Calculated properties

rev-vdW-DF2 run on solid Zn2(C10H12NO)2(Et)2 (C10H12NO has SMILES CC(C)N=c1cccccc1[O-]), molecular solid, P-1, 1 f.u. per primitive cell finished: d_avg(Zn–N) = 1.994 Å, d_avg(Zn–O) = 2.148 Å, d_avg(Zn–C) = 1.971 Å, shortest H···H contact between neighboring molecules = 2.05 Å, smallest intermolecular C–H separation = 2.78 Å, shortest C···C contact between neighboring molecules = 3.44 Å
rev-vdW-DF2 run on solid Zn(hmds)2, molecular crystal in the P21/c structure, primitive cell of 4 formula units finished: d_avg(Zn–N) = 1.827 Å, shortest H···H contact between neighboring molecules = 2.17 Å, shortest C···C contact between neighboring molecules = 3.48 Å, smallest intermolecular C–H separation = 2.92 Å
rev-vdW-DF2 run on solid Zn(C8H11N2)(tBu) (C8H11N2 has SMILES CC(C)N=Cc1ccc[n-]1), molecular crystal in the P21/c structure, primitive cell of 4 formula units finished: d_avg(Zn–N) = 2.047 Å, d_avg(Zn–C) = 1.990 Å, shortest C···C contact between neighboring molecules = 3.27 Å, shortest N···N contact between neighboring molecules = 3.10 Å, smallest intermolecular N–C separation = 3.21 Å, smallest intermolecular Zn–C separation = 2.80 Å